compound; space group; method; remark; formation enthalpy [eV/atom]
CNTaZr; R3m, #160; PBEsol; -; -1.2
GeSSe; P1; SevenNet-0 (machine-learned potential); doubtful: it relaxed to a cell whose proportions differ from the given one's by over 8%; -0.3